First-principles data

We ran HSE06 on FrLiPo in P4/nmm and found that its enthalpy of formation is -1.02 eV/atom.
We ran r²SCAN on orthorhombic NiTi4C2 in Cmcm, no. 63 and found that its density of states N(E) averaged over approximately EF ± 0.4 eV is 0.542 states/eV per atom.